DFT results

We ran HSE06 on the (11-20) surface of W2RuIr4Cu (P3m1) (6.8 Å film) and found that its calculated band gap is 0.00 eV.
When the (010) surface of URuB4 (Cmmm) (14.0 Å film) is calculated with BEEF-vdW, the calculated band gap is 0.00 eV.
When a (010) film of Pt5In (about 12 Å thick, with Cu for the outermost Pt) is calculated with r2SCAN, the calculated band gap is 0.00 eV.
We ran r2SCAN on Mo2Ru3Ni (P3m1, #156) and found that its calculated band gap is 0.00 eV.
When a (010)-oriented surface of ordered Hf0.5Zr0.5Ge (Pmc2_1, #26) (thickness t = 5.3 Å) is calculated with r²SCAN+D3(BJ), the calculated band gap is 0.00 eV.
When a (100)-oriented slab of ScPd2Cu (approximately 10 Å in thickness, {110}-oriented in the parent tetragonal frame, silver in place of the outermost copper) is calculated with HSE06, the calculated band gap is 0.00 eV.
We ran rVV10 on SbTeCl (P3m1, #156) and found that its calculated band gap is 0.73 eV.
When ordered Zr0.25Ti0.75O2 (Cm, #8) is calculated with HSE06, the calculated band gap is 4.56 eV.
When Ta10CuPd (P-1) is calculated with HSE12s, the calculated band gap is 0.00 eV.
When Ni2Pt2AlSi7 (Fmm2, #42) is calculated with r2SCAN, the calculated band gap is 0.00 eV.
We ran HSE06 on Hf2NbIr9 (P-3m1, #164) and found that its calculated band gap is 0.00 eV.
We ran HSE12s on LaPdCuGa (R3m, #160) and found that its calculated band gap is 0.00 eV.
We ran WC+SOC on La4Pt4MgIn (P4/m, #83) and found that its calculated band gap is 0.00 eV.
We ran HSE06 on a (110)-oriented surface of V2NiCu (P4/mmm, #123) (thickness t = 5.3 Å) and found that its calculated band gap is 0.00 eV.
When an isolated sheet of MgSnO2 (Pmm2, #25) (1-layer) is calculated with HISS, the calculated band gap is 3.58 eV.
When a (010)-oriented slab of Cu5Sb (roughly 8 Å in thickness, outermost Sb sites occupied by Pb) is calculated with HSE06, the calculated band gap is 0.00 eV.
We ran r²SCAN+SOC on YIrGa (Pnma, #62) and found that its calculated band gap is 0.00 eV.
We ran MS2 on a sheet of HfSn2Se6 (P-31m) (1 layer) and found that its calculated band gap is 0.71 eV.
When a (100)-oriented surface of Cd4HgSeTe4 (Imm2, #44) (thickness t = 6.8 Å) is calculated with HSEsol, the calculated band gap is 1.98 eV.
We ran MS-PBEl on a (11-20)-oriented surface of YPt2Al (R-3m, #166) (thickness t = 4.3 Å) and found that its calculated band gap is 0.00 eV.
When a (10-11)-oriented surface of Li2BaCd2Ge2 (R-3m, #166) (thickness t = 11.7 Å) is calculated with HSE06, the calculated band gap is 0.00 eV.
We ran r2SCAN on ZnGa2Po3Te (Cm) and found that its calculated band gap is 0.23 eV.
When MgY3Ir2RhZn2 (Amm2, #38) is calculated with r²SCAN+SOC, the calculated band gap is 0.00 eV.
We ran HSE06 on KInS (Cmcm, #63) and found that its calculated band gap is 0.00 eV.